Computed values

Within PBE0-D3(BJ), gaseous CuCp(C2H4) is found to have a shortest Cu-C bond length (center to ligand) of 1.980 Å, a largest Cu-C separation between central Cu and a ligand C of 2.196 Å, an intrinsic atomic orbital charge on the central Cu of 0.97 e and a q_Bader(Cu), central atom of 0.57 e.
gaseous Cu(vtms)⁻ (singlet, in loosely held pieces, anion of: (vinyltrimethylsilane)copper) was studied in ωB97X-D3(BJ), where its minimum internuclear distance r_min(Cu–C) equals 4.191 Å.